Computed values

BaGaAl in P-6m2, #187, (11-20) face, 8.9 Å film / PBEsol+D3(BJ) / work function: 3.03 eV
NbCr in Pm-3m, (110) surface, 10.8 Å film / PBEsol / density of states within about 0.2 eV of the Fermi level: 1.125 states/eV per atom
NiCu5Al4 in P3m1, Sn substituting for Al (site 1 of 4), 8.33% Sn / PBEsol / lattice constant a: 2.637 Å / lattice constant c: 22.67 Å / mean distance from the doped site to its 12 nearest neighbours: 3.199 Å / change in volume per atom: 5.614 %
Au₆AgIn₂ in P4₂/mnm, #136, (100) face, 17.8 Å film / vdW-DF-cx (remark: doubtful: it includes the strain energy of another functional's geometry) / surface energy: 1.45 J/m²
Cu₃SnO₄ in I4mm, #107 / RPA@r2SCAN (remark: doubtful: the cell and its end members may not have kept one structure) / energy of mixing from SnO and CuO in the P4/nmm structure: 17.42 meV/atom
Ag₆Al in R-3, #148 / EAM (force field) / shear modulus (Hill average): 29.95 GPa / Young's modulus (Hill average): 81.62 GPa / elastic constant C11: 149.6 GPa / elastic constant C12: 78.75 GPa / elastic constant C13: 69.13 GPa / elastic constant C33: 158.6 GPa
Fr₂TaOCl₅ in I4mm, #107, (100) face, 10.6 Å film / HISS / calculated smallest direct gap: 4.683 eV
Sr₃IrO₆ in P2₁/c, #14, Y incorporated on the Sr sublattice (8-fold site), 1 in 12 / r2SCAN (remark: not the ground state) / net spin moment of the cell: 11 μB / largest spin moment on one atom: 1.315 μB
La₂ZnVO₆ in R-3, #148, (11-20) face, 11.1 Å film / HSE06 / ionization energy: 5.66 eV
Ta₂NbIn₂Se₆ in R32, #155 / r2SCAN-L / density of states within about 0.4 eV of the Fermi level: 0.348 states/eV per atom
Mg₅Rh₆Sn in Cmmm, #65, (010) face, 6.6 Å film / PBEsol (remark: doubtful) / density of states within about 0.2 eV of the Fermi level: 0.761 states/eV per atom
Ti₃Mo₂Pt in P4/mmm, #123 / r2SCAN / lattice constant a: 3.167 Å / lattice constant c: 9.355 Å